Computed values

monoclinic Te$_{5}$Se in C2 by PET-OMat-S+D3(BJ) (machine-learned potential) → enthalpy of mixing ΔH$_{mix}$ with respect to pure P3121 selenium and P3121 tellurium -8.606 meV/atom